Calculated properties

r2SCAN run on LaMgPt2Ge2 (lanthanum magnesium platinum germanide) [No. 164] finished: plasma frequency = 5.14 eV, rms Fermi velocity = 6.58 ×10⁵ m/s, resistivity times mean free path = 12.8 ×10⁻¹⁶ Ω m², lowest plasma frequency = 3.66 eV, highest plasma frequency = 5.73 eV, resistivity times mean free path along best axis = 10.6 ×10⁻¹⁶ Ω m²